First-principles data

| Crystal | Symmetry | Case | Method | Result |
|---|---|---|---|---|
| ordered Cd0.5Zn0.5S | P3m1, #156 | +0.75% axial strain in the [1-100] direction | PET-MAD-S 1.6 (machine-learned potential) | strain energy per atom 0.195 meV atom⁻¹; σ (uniaxial, tension positive) 0.412 GPa |
| B2 AlNi | Pm-3m | +4.5% biaxial strain in the (111) plane, other dimensions held | PET-MAD-S 1.6 (machine-learned potential) | strain energy per atom 48.31 meV atom⁻¹; mean in-plane stress σ_∥ (positive = tensile) 13.25 GPa |